Crystal & Space group & Case & Method & Remark & Result \\
\hline
CoB2SnO6 & R-3 & F substituting for O, 1 in 18 & r²SCAN & - & lattice constant a 4.761 Å; cell parameter along the c axis 15.07 Å; mean shortest interatomic distance from the doping site 1.429 Å; volume change per atom 2.341 % \\
In-Ga-Sn compound InGa$_2$Sn & P4/nmm & (101) surface plane, 8.2 Å film & PBEsol & - & E$_{vac}$ − E$_F$ 4.0 eV \\
K2Zn3O4 & C2/c & neutral O vacancy (site 1 of 2), 36-atom cell, from the pure elements & r²SCAN+rVV10 & - & E$_{form}$ 4.1 eV \\
CdZn3Te4 & P-4m2 & neutral Cd-on-Te antisite (next to 4 Zn), 32-atom cell & r²SCAN & - & average outward displacement of the defect's nearest neighbors 0.030 Å; largest displacement magnitude among host-lattice atoms 0.108 Å \\
ordered Ge$_{0.75}$Si$_{0.25}$ & Pm & neutral Si-site vacancy (site 4 of 4), 64-atom cell & r²SCAN & - & average outward displacement of the defect's nearest neighbors -0.273 Å; largest displacement magnitude among host-lattice atoms 0.391 Å \\
UO$_2$Br & - & isolated sheet & HSE06 & - & calculated electronic band gap 2.2 eV \\
La2GeMoO8 & I-4 & neutral O vacancy (next to 1 Mo), 24-atom cell & r²SCAN & - & calculated width of the largest electronic gap close to E$_F$ 1.961 eV; calculated E$_{LUMO}$ − E$_{HOMO}$ 0.716 eV \\
Sc-Ag-Al compound Sc$_2$AgAl$_2$ & P4/mbm & neutral Ag-site vacancy, 30-atom cell, from the pure elements & PET-OMat-S (machine-learned potential) & - & E$_{form}$ 1.8 eV \\
Cs5AuBr4 & I4/mmm & - & MACE-MPA-0 (machine-learned potential) & - & elastic stiffness constant C$_{44}$ 2.14 GPa; Poisson's ratio from the Hill-averaged bulk and shear moduli 0.310; polycrystalline longitudinal sound velocity 1.875 km/s; transverse acoustic velocity v$_T$ in polycrystalline form 0.983 km/s; Debye characteristic temperature from elastic data 89.36 K \\
ordered Ba$_{0.75}$Sr$_{0.25}$O & Amm2 & - & MACE-MPA-0 (machine-learned potential) & - & formation enthalpy -2.6 eV atom⁻¹ \\
BaCuSi & P213 & (001) surface, 9.8 Å film & PBEsol & - & average DOS within approximately ±0.2 eV of the Fermi level 0.607 states/eV per atom \\
HfZrNbS6 & P312 & sheet, 1 layer & vdW-DF-cx & doubtful: it includes the strain energy of another functional's geometry & formation enthalpy -1.5 eV atom⁻¹ \\